A-lanthana, pair made of aluminum incorporated on the lanthanum sublattice and zirconium incorporated on the lanthanum sublattice, charge 0, spin 1/2, about Cs symmetry, nucleus: La with 7 O at 2.39 to 2.74 Å, 3.54 Å from the atom with the most spin, mean of 2 alike by PBEsol on HSE06 geometries (remark: hardly checked against measurements for such a metal; this charge is never the stable one; the isotropic part lacks core polarization) -> A_iso(¹³⁹La) 5.56 MHz, ¹³⁹La dipolar hyperfine term A_dip (A∥ = A_iso + 2A_dip) 4.32 MHz